DFT results

1. orthorhombic AuSZr3 (No. 63): r2SCAN permittivity at 633 nm (ε1) -2.2, permittivity at 633 nm (ε2) 20